Simulation summary

- amorphous phase of Zn2SiO4, reaction Zn-O + NH3 → Zn-NH2 + H-O of one molecule with one Zn-O bond, zinc–oxygen bond of 2.07 Å taken as representative, attacked zinc with 4 O neighbours, leaving oxygen bonded to 1 Si and 3 Zn at 98°, 113° and 121° to the bond, in the product: r2SCAN+rVV10 (remark: a learned potential made the glass; other bonds change too) distance between the attacked Zn and the leaving O 3.57 Å, Zn–N distance (attacked atom to the molecule's N) 2.17 Å, N–H distance (N from the molecule, H the transferred atom) 2.52 Å, O···H distance (leaving atom to transferred atom) 1.01 Å